Calculated properties

[DFT (PBE)] orthorhombic TiNb₃O₈ (space group Cmmm, No. 65), (010) surface plane, 3.5 Å film: vacuum work function = 5.2 eV
[PBEsol0] KNa2AsO4 (space group I-42m), Sn substituting for As, 1 in 4: calculated widest gap in the density of states around E_F = 4.238 eV, calculated energy separation between the highest filled and lowest empty states = 0.000 eV, net spin magnetisation per cell = 1 μB, highest spin moment of any atom = 0.231 μB
[RPBE] beta-Ga₂O₃, (100) surface plane, 11.9 Å film: calculated lowest direct bandgap = 2.253 eV; vs lab value: bulk Ga2O3 (β, monoclinic, C2/m): smallest direct gap = 4.76 eV
[r2SCAN+D3(BJ)] HfSiTe (space group P4/nmm), Se substituting for Te, 1 in 8: electronic DOS in a window of about ±0.4 eV centered on the Fermi energy = 0.200 states/eV per atom
[DFT (PBEsol)] tetragonal GaSc₂N₃ (space group I4/mmm, No. 139), (110) surface plane, 6.6 Å film: electron affinity (EA) = 2.7 eV
[PET-MAD-S 1.6 (machine-learned potential)] Sc4AlN5 (space group I4/mmm), (110) surface, 8.9 Å film: surface energy per unit area = 1.3 J m⁻²
[DFT (PBE)] tetragonal Al₂Ti₃Y₃C₂ (space group P4mm, No. 99), neutral aluminum-site vacancy (8-fold site), 30-atom cell: electronic DOS in a window of about ±0.4 eV centered on the Fermi energy = 0.831 states/eV per atom
[PET-MAD-S 1.6 (machine-learned potential)] tetragonal ordered CdSe₀.₅S₀.₅ (space group P4̄m2, No. 115), neutral selenium-site vacancy, 32-atom cell, from the pure elements: E_f = 3.0 eV